a carbon dangling bond with three silicon back bonds near the interface between SiO2 and the polar surfaces of 4H-SiC (0.8 Å into the 4H-SiC from interface 2, the C face, (000-1), of 4H-SiC against SiO2, total charge 0, reaction: C-H → bare C + H on a nearby anion) was studied in r²SCAN (remark: one path at one site in one model; the same calculation in HSE06 missed its lab check), where its forward barrier height equals 2.66 eV, its E_TS − E_FS equals 0.12 eV and its reaction energy equals 2.54 eV.
Within RPBE, a dangling bond of O3≡Si• type near the SiO2/Si0.75Ge0.25(110) interface (Si0.75Ge0.25 strained to Si) (4.3 Å into the amorphous SiO2 from interface 2, total charge 0, reaction: Si• + H2 → Si-H + H) (remark: one path at one site in one model; the reactants have a lower arrangement; no saddle lies above both ends; the same calculation in HSE06 missed its lab check) is found to have a forward barrier height of 0.28 eV.